First-principles data

r2SCAN+rVV10 gives orthorhombic SnKCl3 [Pna21] a ρ of 2.86 g/cm³, an energy above the lowest-energy combination of other phases of 17 meV per atom and a cohesive energy E_c of 3.32 eV per atom.